Computed values

CaO2 (calcium peroxide) (I4/mmm) (gap: own, wavelength: 589, thickness: 500) was studied in r2SCAN with independent particles and r2SCANh's gap, at 589 nm, where its refractive index at 589 nm, if that lies below the direct gap equals 1.81 and its birefringence at 589 nm, if that lies below the direct gap equals 0.167.

NaHoF4 (I41/a) (gap: HSE06, wavelength: 589, thickness: 500) was studied in r2SCAN with independent particles and HSE06's gap, at 589 nm (remark: 4f levels left out), where its refractive index at 589 nm, if that lies below the direct gap equals 1.47 and its birefringence at 589 nm, if that lies below the direct gap equals 0.007.